Simulation summary

At the DFT-PBEsol level, a neutral N vacancy (next to 4 Ge) in SiGe5N8 in R-3m (28-atom cell) shows a mean outward displacement of first-shell atoms from the defect site of -0.027 Å and a maximum displacement of a host atom from its unrelaxed position of 0.160 Å.

According to DFT-r2SCAN, a neutral missing silicon atom (site 1 of 5) in GeSi7Ti8 in P2/m (32-atom simulation cell) has a mean outward displacement of first-shell atoms from the defect site of -0.025 Å and a maximum displacement of a host atom from its unrelaxed position of 0.104 Å.

At the DFT-r2SCAN level, a neutral missing oxygen atom (site 2 of 2) in ClCrO4Sr2 in Pbcm (32-atom simulation cell) shows a mean outward displacement of first-shell atoms from the defect site of 0.117 Å and a maximum displacement of a host atom from its unrelaxed position of 0.183 Å.

According to DFT-PBEsol, a neutral missing nitrogen atom in MoN in P6_3/mmc (32-atom simulation cell) has a mean outward displacement of first-shell atoms from the defect site of 0.001 Å and a maximum displacement of a host atom from its unrelaxed position of 0.058 Å.

At the DFT-PBE level, a neutral missing tin atom (site 1 of 4) in CaPbSn2 in P2/m (24-atom simulation cell) shows a mean outward displacement of first-shell atoms from the defect site of -0.031 Å and a maximum displacement of a host atom from its unrelaxed position of 0.157 Å.

According to DFT-r2SCAN, a neutral silicon antisite on the tin site in C3GeSi3Sn in P3m1 (32-atom simulation cell) has a mean outward displacement of first-shell atoms from the defect site of -0.200 Å and a maximum displacement of a host atom from its unrelaxed position of 0.229 Å.

At the DFT-PBE level, a neutral missing copper atom in Al3CuPt in P-3m1 (30-atom simulation cell) shows a mean outward displacement of first-shell atoms from the defect site of -0.044 Å and a maximum displacement of a host atom from its unrelaxed position of 0.098 Å.

According to DFT-PBEsol, a neutral missing carbon atom (site 2 of 3) in C5Nb2Ta3 in C2/m (30-atom simulation cell) has a mean outward displacement of first-shell atoms from the defect site of 0.080 Å and a maximum displacement of a host atom from its unrelaxed position of 0.092 Å.

According to DFT-PBEsol, a neutral cobalt antisite on the magnesium site (next to 4 Co and 8 Ni) in C2Co3Mg2Ni3 in P-4m2 (40-atom simulation cell) has a mean outward displacement of first-shell atoms from the defect site of -0.100 Å and a maximum displacement of a host atom from its unrelaxed position of 0.173 Å.

According to PBE+D3(BJ), a neutral missing hafnium atom (site 2 of 2) in Hf3S8Zr in C2/m (24-atom simulation cell) has a mean outward displacement of first-shell atoms from the defect site of -0.028 Å and a maximum displacement of a host atom from its unrelaxed position of 0.072 Å.

According to DFT (LDA), a neutral Si vacancy (site 2 of 2) in GeSi3O8 in C2 (24-atom cell) has a mean outward displacement of first-shell atoms from the defect site of -0.293 Å and a maximum displacement of a host atom from its unrelaxed position of 0.727 Å.

At the DFT-PBE level, a neutral manganese antisite on the arsenic site (next to 6 Mn and 3 Pd) in AsMnPd in P31m (27-atom simulation cell) shows a mean outward displacement of first-shell atoms from the defect site of -0.014 Å and a maximum displacement of a host atom from its unrelaxed position of 0.789 Å.

At the DFT-r2SCAN level, a neutral Zn vacancy in Hg3ZnSe2Te2 in P1 (32-atom cell) shows a mean outward displacement of first-shell atoms from the defect site of -0.067 Å and a maximum displacement of a host atom from its unrelaxed position of 0.275 Å.

At the DFT-PBEsol level, a neutral Mn-on-As antisite in SrMn2As2 in P-3m1 (30-atom cell) (remark: not the ground state; doubtful) shows a mean outward displacement of first-shell atoms from the defect site of -0.063 Å and a maximum displacement of a host atom from its unrelaxed position of 0.103 Å.

At the DFT-PBE level, a neutral Si-on-Ge antisite (2-fold site) in TaSi3C2Ge2 in Pm (32-atom cell) shows a mean outward displacement of first-shell atoms from the defect site of -0.062 Å and a maximum displacement of a host atom from its unrelaxed position of 0.062 Å.

At the DFT-r2SCAN level, a neutral P-on-Al antisite in wurtzite AlP in P63mc (36-atom cell) shows a mean outward displacement of first-shell atoms from the defect site of 0.030 Å and a maximum displacement of a host atom from its unrelaxed position of 0.056 Å.

At the DFT-PBE level, a neutral missing copper atom in C2Cu2MgZr in P4/mmm (24-atom simulation cell) shows a mean outward displacement of first-shell atoms from the defect site of 0.006 Å and a maximum displacement of a host atom from its unrelaxed position of 0.094 Å.

According to DFT-PBEsol, a neutral missing niobium atom (site 2 of 2) in HfNb3O8 in R-3m (36-atom simulation cell) has a mean outward displacement of first-shell atoms from the defect site of 0.180 Å and a maximum displacement of a host atom from its unrelaxed position of 0.242 Å.

According to DFT-PBE, a neutral zirconium antisite on the titanium site (site 2 of 2) in HfO8Ti2Zr in I-4m2 (36-atom simulation cell) has a mean outward displacement of first-shell atoms from the defect site of 0.105 Å and a maximum displacement of a host atom from its unrelaxed position of 0.116 Å.

According to DFT-r2SCAN, a neutral missing ruthenium atom in MoN2Ru in P6_3/mmc (32-atom simulation cell) has a mean outward displacement of first-shell atoms from the defect site of 0.006 Å and a maximum displacement of a host atom from its unrelaxed position of 0.130 Å.

According to DFT-PBE, a neutral missing gallium atom (site 2 of 2) in AlGaP2 in P3m1 (32-atom simulation cell) has a mean outward displacement of first-shell atoms from the defect site of -0.029 Å and a maximum displacement of a host atom from its unrelaxed position of 0.048 Å.

According to DFT-PBE, a neutral missing titanium atom in SiTi in Cmmm (32-atom simulation cell) has a mean outward displacement of first-shell atoms from the defect site of -0.062 Å and a maximum displacement of a host atom from its unrelaxed position of 0.149 Å.

According to DFT-PBEsol, a neutral missing silicon atom in hexagonal Si2W in P6_222 (27-atom simulation cell) has a mean outward displacement of first-shell atoms from the defect site of -0.042 Å and a maximum displacement of a host atom from its unrelaxed position of 0.192 Å.

According to DFT-r2SCAN, a neutral missing scandium atom (site 1 of 2) in GaO6Sc3 in R-3 (40-atom simulation cell) has a mean outward displacement of first-shell atoms from the defect site of 0.100 Å and a maximum displacement of a host atom from its unrelaxed position of 0.289 Å.